First-principles data

Task: estimate the r²SCAN result for the (100) facet of LaRuFeSi<sub>2</sub> in I-4m2 (d<sub>slab</sub> = 8.2 Å).
Answer: density of states within about 0.2 eV of the Fermi level 0.591 states/eV per atom, spin polarisation near the Fermi level 1.52 % and largest spin moment on one atom 2.754 μB

Task: estimate the vdW-DF2 result for a (100) film of Ni2AgSn (about 9 Å thick ({0001} on the underlying hexagonal axes), with Ge for the outermost Sn).
Answer: density of states within about 0.2 eV of the Fermi level 0.667 states/eV per atom

Q: What does r²SCAN give for the (001) surface of LaNiGe2 in Pnma (15.7 Å film)?
A: The density of states within about 0.2 eV of the Fermi level is 0.508 states/eV per atom.

Q: What does LDA give for the (100) facet of D023 zirconium trialuminide in I4/mmm (d<sub>slab</sub> = 6.0 Å)?
A: The density of states within about 0.2 eV of the Fermi level is 0.715 states/eV per atom.

Q: What does GGA-PBEsol give for a (001) film of RhPt2Bi4 (about 12 Å thick (on the ordered crystal's own axes), with Sn for the outermost Bi)?
A: The density of states within about 0.2 eV of the Fermi level is 0.587 states/eV per atom.

Q: What does r²SCAN give for Ti<sub>3</sub>Nb<sub>2</sub> in I4/mmm?
A: The density of states within about 0.2 eV of the Fermi level is 1.625 states/eV per atom.

Q: What does GGA-PBEsol give for the (110) surface of Pt3Ni5 in P4/mmm (9.4 Å film)?
A: The density of states within about 0.2 eV of the Fermi level is 1.620 states/eV per atom, the spin polarisation near the Fermi level is -60.83 % and the largest spin moment on one atom is 0.787 μB.

Task: estimate the PBEsol+SOC result for the (1 0 0) face of CePd2Si2 in #139 (6.2-Å-thick slab).
Answer: density of states within about 0.2 eV of the Fermi level 2.012 states/eV per atom, largest spin moment on one atom 0.756 μB and largest orbital moment on one atom, in size 0.857 μB

Task: estimate the HSE result for La<sub>3</sub>IrNi<sub>2</sub>Zn<sub>3</sub> in P-62m.
Answer: density of states within about 0.2 eV of the Fermi level 0.513 states/eV per atom

Task: estimate the r²SCAN result for the (10-11) surface of Fe3Ga2 in R-3m (12.5 Å film).
Answer: density of states within about 0.2 eV of the Fermi level 0.561 states/eV per atom, spin polarisation near the Fermi level -30.22 % and largest spin moment on one atom 2.881 μB

Task: estimate the r²SCAN result for a thin film exposing the (001) face of Fe<sub>2</sub>PdNi<sub>6</sub> (ca. 7 Å thick, in the ordered crystal's own setting, outermost Ni sites occupied by Co).
Answer: density of states within about 0.2 eV of the Fermi level 0.955 states/eV per atom, spin polarisation near the Fermi level -69.87 % and largest spin moment on one atom 3.053 μB

Task: estimate the HISS+SOC result for the (100) facet of HfNiGe<sub>2</sub> in P4/nmm (d<sub>slab</sub> = 5.7 Å).
Answer: density of states within about 0.2 eV of the Fermi level 0.414 states/eV per atom

Task: estimate the mTASK result for the (11-20) surface of ZnInF6 in R-3 (7.9 Å film).
Answer: density of states within about 0.2 eV of the Fermi level 0.651 states/eV per atom

Q: What does GGA-PBEsol give for the (010) facet of Cd<sub>5</sub>HgO<sub>6</sub> in C2/m (d<sub>slab</sub> = 5.0 Å)?
A: The density of states within about 0.2 eV of the Fermi level is 0.312 states/eV per atom.

Q: What does HSE give for La<sub>2</sub>RhAs<sub>2</sub> in P6<sub>3</sub>/mmc?
A: The density of states within about 0.2 eV of the Fermi level is 0.454 states/eV per atom.

Task: estimate the HISS result for RuNi<sub>4</sub>Al<sub>5</sub> in C2/m.
Answer: density of states within about 0.2 eV of the Fermi level 0.296 states/eV per atom

Task: estimate the HSE12s result for Ir3Co in Imm2.
Answer: density of states within about 0.2 eV of the Fermi level 0.402 states/eV per atom, spin polarisation near the Fermi level 2.72 % and largest spin moment on one atom 2.573 μB

Task: estimate the GGA-PBEsol result for the (11-20) facet of Nb<sub>4</sub>AlC<sub>2</sub>P in P-6m2 (d<sub>slab</sub> = 7.9 Å).
Answer: density of states within about 0.2 eV of the Fermi level 0.692 states/eV per atom

Q: What does r²SCAN give for the (100) facet of Fe<sub>2</sub>PdNi in I4/mmm (d<sub>slab</sub> = 3.6 Å)?
A: The density of states within about 0.2 eV of the Fermi level is 0.738 states/eV per atom, the spin polarisation near the Fermi level is -59.58 % and the largest spin moment on one atom is 3.300 μB.

Task: estimate the WC result for the (11-20) facet of TiCrC in R3m (d<sub>slab</sub> = 8.9 Å).
Answer: density of states within about 0.2 eV of the Fermi level 0.726 states/eV per atom

Q: What does GGA-PBEsol give for the (110) facet of TiV<sub>5</sub> in C2/m (d<sub>slab</sub> = 3.6 Å)?
A: The density of states within about 0.2 eV of the Fermi level is 1.876 states/eV per atom.

Task: estimate the r2SCAN+SOC result for the (101) facet of Ti<sub>3</sub>Ir<sub>2</sub>Pd in P4/mmm (d<sub>slab</sub> = 11.1 Å).
Answer: density of states within about 0.2 eV of the Fermi level 0.784 states/eV per atom

Task: estimate the HSE result for a thin film exposing the (010) face of Mg<sub>2</sub>NiGa<sub>3</sub> (ca. 8 Å thick, in the ordered crystal's own setting, outermost Mg sites occupied by Li) (remark: doubtful).
Answer: density of states within about 0.2 eV of the Fermi level 0.266 states/eV per atom

Task: estimate the optB88-vdW result for TaWCN in P-6m2.
Answer: density of states within about 0.2 eV of the Fermi level 0.173 states/eV per atom